- C36 TiCo2: DFT (r2SCAN) mean Bader effective charge Q_B of Ti 1.33 e, mean Bader effective charge Q_B of Co -0.67 e
- Y3InO6 (space group R-3, no. 148): DFT (r2SCAN) mean Bader effective charge Q_B of Y 2.22 e, mean Bader effective charge Q_B of In 1.94 e, mean Bader effective charge Q_B of O -1.43 e
- Sr3Ir2O7 (space group P2/c): DFT (r2SCAN) mean Bader effective charge Q_B of Sr 1.61 e, mean Bader effective charge Q_B of Ir 1.73 e, mean Bader effective charge Q_B of O -1.18 e
- LaMg3In2 (space group C2/m): DFT (r2SCAN) mean Bader effective charge Q_B of La 1.26 e, mean Bader effective charge Q_B of Mg 1.23 e, mean Bader effective charge Q_B of In -2.48 e
- LaHg3 (space group P63/mmc): DFT (r2SCAN) mean Bader effective charge Q_B of La 1.56 e, mean Bader effective charge Q_B of Hg -0.52 e
- SrIn5 (space group P6/mmm): DFT (r2SCAN) mean Bader effective charge Q_B of Sr 1.34 e, mean Bader effective charge Q_B of In -0.27 e
- Sc7Co2S2 (space group Imm2): DFT (r2SCAN) mean Bader effective charge Q_B of Sc 1.29 e, mean Bader effective charge Q_B of Co -2.84 e, mean Bader effective charge Q_B of S -1.67 e
- Y5Pt (space group C2/m): DFT (r2SCAN) mean Bader effective charge Q_B of Y 0.55 e, mean Bader effective charge Q_B of Pt -2.76 e
- La5Ni2Pd5 (space group C2/m, no. 12): DFT (r2SCAN) mean Bader effective charge Q_B of La 1.42 e, mean Bader effective charge Q_B of Ni -0.63 e, mean Bader effective charge Q_B of Pd -1.17 e
- Bi2RhS4Cl (space group C2/m): r²SCAN+rVV10 mean Bader effective charge Q_B of Bi 1.40 e, mean Bader effective charge Q_B of Rh 0.62 e, mean Bader effective charge Q_B of S -0.68 e, mean Bader effective charge Q_B of Cl -0.69 e
- Y3AgAl3Ge2 (space group P-62m, no. 189): DFT (r2SCAN) mean Bader effective charge Q_B of Y 1.57 e, mean Bader effective charge Q_B of Ag -2.02 e, mean Bader effective charge Q_B of Al 0.55 e, mean Bader effective charge Q_B of Ge -2.16 e
- PN4H8Cl (space group Pbcn, no. 60): r²SCAN+rVV10 mean Bader effective charge Q_B of P 3.68 e, mean Bader effective charge Q_B of N -1.66 e, mean Bader effective charge Q_B of H 0.47 e, mean Bader effective charge Q_B of Cl -0.77 e